Simulation summary

crystal & symmetry & method & mean electron mass [m_e] & expt. \\
\hline
tetragonal Ba$_{2}$TiO$_{4}$ & I4/mmm, #139 & r²SCAN & 0.73 & - \\
rhombohedral CaPoO$_{3}$ & R3c, #161 & r²SCAN & 1.08 & - \\
trigonal SrZn$_{2}$P$_{2}$ & P$\bar{3}$m1, #164 & HSE06 with spin-orbit coupling where it matters & 0.34 & - \\
cubic BaLaSbSe & F$\bar{4}$3m, #216 & r²SCAN & 0.36 & - \\
rhombohedral GaAlO$_{3}$ & R3m, #160 & r²SCAN & 0.32 & - \\
orthorhombic BaPbHf$_{2}$O$_{6}$ & Imm2, #44 & r²SCAN & 0.45 & - \\
orthorhombic NaTl$_{2}$VO$_{4}$ & Imm2, #44 & r²SCAN & 1.11 & - \\
Sr2PbSe3 & I4/mmm & r²SCAN+rVV10 & 0.22 & - \\
rhombohedral Li$_{6}$CaMg$_{2}$O$_{6}$ & R$\bar{3}$, #148 & r²SCAN & 0.56 & - \\
monoclinic In$_{2}$Te$_{3}$ & Cc, #9 & r²SCAN+rVV10 & 0.14 & In2Te3 (F-43m): electron mass 0.7 m_e (300 K) \\
SrBeI4 & I41/a & r²SCAN+rVV10 & 0.68 & - \\
α-TeO$_{2}$ & P4$_{1}$2$_{1}$2, #92 & r²SCAN & 1.07 & - \\
Sr2GaHf2N5 & P3m1 & r²SCAN+rVV10 & 0.50 & - \\
tetragonal Li$_{4}$(CN$_{2}$)S & P4/mmm, #123 & r²SCAN+rVV10 & 0.60 & - \\
rhombohedral Li$_{4}$CuCl$_{5}$ & R3m, #160 & r²SCAN+rVV10 & 0.55 & - \\
InSe & Pnnm & r²SCAN+rVV10 & 0.21 & InSe (phase not stated): electron mass 0.143 m_e \\
BaAg2Te2 & Pnma & r²SCAN+rVV10 & 0.49 & - \\
monoclinic HgWO$_{4}$ & C2/c, #15 & r²SCAN & 0.81 & - \\
monoclinic ZnMoO$_{2}$Br$_{4}$ & C2, #5 & r²SCAN+D4 & 5.55 & - \\
monoclinic BaCuSi$_{2}$As$_{3}$ & P2$_{1}$/m, #11 & r²SCAN+rVV10 & 0.28 & - \\
triclinic CaGa$_{2}$SiO$_{6}$ & P$\bar{1}$, #2 & r²SCAN & 0.41 & - \\
orthorhombic MnAs$_{2}$ & I2$_{1}$2$_{1}$2$_{1}$, #24 & r²SCAN+rVV10 & 0.49 & - \\
orthorhombic NiSeO$_{4}$ & Cmcm, #63 & r²SCAN+rVV10 & 2.64 & - \\
trigonal AgPt$_{2}$Se$_{3}$ & P$\bar{3}$m1, #164 & r²SCAN+rVV10 & 0.18 & - \\